tetragonal Al1 Ba1 F1 O4 Sr2 [I4/mcm] | HSE06 | calculated minimum vertical gap between the valence and conduction bands 6.21 eV
rhombohedral In2 S1 Te2 [R3m] | HSE06 | calculated minimum vertical gap between the valence and conduction bands 1.35 eV
tetragonal Ba1 F4 Sr1 [I41/amd] | HSE06 | calculated minimum vertical gap between the valence and conduction bands 8.92 eV
tetragonal Ba2 Mn1 O4 [I4/mmm] | r2SCAN | calculated minimum vertical gap between the valence and conduction bands 0.75 eV
hexagonal actinium phosphide (AcP) [P63/mmc] | HSE06 | calculated minimum vertical gap between the valence and conduction bands 1.08 eV
Tl2Ag2GeTe4 [Fmm2] | HSE06 | calculated minimum vertical gap between the valence and conduction bands 0.79 eV
Bi2SiO5 [Cmc21] | HSE06 | calculated minimum vertical gap between the valence and conduction bands 4.02 eV
rhombohedral In3 S6 Sc1 [R3] | HSE06 | calculated minimum vertical gap between the valence and conduction bands 2.43 eV
orthorhombic As1 Na1 S4 Sr1 [Ama2] | HSE06 | calculated minimum vertical gap between the valence and conduction bands 2.75 eV
Ba2LuNbO6 [Fm-3m] | HSE06 | calculated minimum vertical gap between the valence and conduction bands 4.53 eV
CdGaPS [R3m] | HSE06 | calculated minimum vertical gap between the valence and conduction bands 2.13 eV | calculated fundamental gap including spin–orbit effects 2.10 eV
monoclinic K2 S4 Te1 [C2/m] | HSE06 | calculated minimum vertical gap between the valence and conduction bands 2.45 eV | calculated fundamental gap including spin–orbit effects 2.35 eV
orthorhombic O13 P4 Y2 [C2221] | HSE06 | calculated minimum vertical gap between the valence and conduction bands 7.61 eV
trigonal Be2 Mg1 N2 [P-3m1] | HSE06 | calculated minimum vertical gap between the valence and conduction bands 6.56 eV
orthorhombic Br4 Li2 Mg1 [Cmmm] | HSE06 | calculated minimum vertical gap between the valence and conduction bands 5.84 eV
SrB2Se4 [I422] | HSE06+D3 | calculated minimum vertical gap between the valence and conduction bands 2.75 eV | ρ 4.72 g/cm³ | decomposition energy ΔE_d (compound minus competing phases) 6 meV per atom
tetragonal Cd2 Ge1 P4 Si1 [I-4] | r²SCAN+rVV10 | calculated minimum vertical gap between the valence and conduction bands 1.61 eV
rhombohedral calcium nitride fluoride (Ca2NF) [R-3m] | HSE06 | calculated minimum vertical gap between the valence and conduction bands 3.10 eV
tetragonal Mn1 S4 Zn3 [I-42m] | HSE06 | calculated minimum vertical gap between the valence and conduction bands 3.28 eV
CuMg2GaS4 [I-42m] | HSE06 | calculated minimum vertical gap between the valence and conduction bands 3.00 eV | calculated fundamental gap including spin–orbit effects 2.99 eV
zinc-blende manganese sulfide | r2SCAN | calculated minimum vertical gap between the valence and conduction bands 2.17 eV
monoclinic Na2 Pb3 S4 [C2/c] | HSE06 | calculated minimum vertical gap between the valence and conduction bands 2.11 eV | calculated fundamental gap including spin–orbit effects 1.65 eV
orthorhombic Au1 Ge4 Rb3 [Pmmn] | HSE06 | calculated minimum vertical gap between the valence and conduction bands 1.50 eV | calculated fundamental gap including spin–orbit effects 1.23 eV
CsCO2F [P21/m] | HSE06 | calculated minimum vertical gap between the valence and conduction bands 6.91 eV
trigonal Ca2 P2 Sr1 [P-3m1] | HSE06 | calculated minimum vertical gap between the valence and conduction bands 2.74 eV | calculated fundamental gap including spin–orbit effects 2.32 eV
cubic silver fluoride (AgF) [F-43m] | HSE06 | calculated minimum vertical gap between the valence and conduction bands 1.89 eV [observed: AgF (Fm-3m): smallest direct gap = 4.63 eV (single crystal, direct transition at zone centre)]
cubic Ca3 O4 Sr1 [Pm-3m] | HSE06 | calculated minimum vertical gap between the valence and conduction bands 5.02 eV | calculated fundamental gap including spin–orbit effects 4.98 eV
orthorhombic Ca1 F6 Sr2 [Immm] | HSE06 | calculated minimum vertical gap between the valence and conduction bands 9.16 eV
triclinic Ba2 O3 Pb1 [P-1] | HSE06 | calculated minimum vertical gap between the valence and conduction bands 3.67 eV | ρ 6.43 g/cm³ | decomposition energy ΔE_d (compound minus competing phases) 40 meV per atom
rhombohedral Mn1 Se6 Ti3 [R-3] | HSE06 | calculated minimum vertical gap between the valence and conduction bands 0.85 eV
tetragonal As1 K1 Mg1 [P4/nmm] | HSE06 | calculated minimum vertical gap between the valence and conduction bands 2.06 eV
rhombohedral Ag1 F2 Li1 [R-3m] | HSE06 | calculated minimum vertical gap between the valence and conduction bands 5.02 eV